Simulation summary

- one Cu adatom on 0.25 ML Cl/Rh(111): GGA-PBEsol (remark: the adatom is metastable, as it's lower once it enters or rearranges the surface; the added element's arrangement is assumed) distance to the nearest Cl atom (at its lowest site) 2.13 Å, height above the clean surface's outermost atom (at its lowest site) 0.36 Å, Bader charge (at its lowest site) 0.53 e, magnitude of its Hirshfeld spin moment (at its lowest site) 0.00 μB